Pb10O13B3I3 [Cc]; r2SCAN; O 2p orbital occupancy per atom 4.9; DOS-weighted average of E − E_VBM over occupied O 2p states -2.86 eV; I 5p orbital occupancy per atom 5.4; DOS-weighted average of E − E_VBM over occupied I 5p states -1.05 eV
titanium(III) borate [C2/c]; r2SCAN+U; NV (300 K) 2.3e+20 per cm³; energy separation to the next valence band of the same spin 0.09 eV; energy distance to the opposite-spin VBM 2.69 eV
ZrGdF7 [P2_1]; HSE06; calculated band-gap energy 8.4 eV
C13H15NO4Zn [P-1]; HSE06; calculated Eg^dir 3.12 eV; calculated SOC-corrected band gap 3.12 eV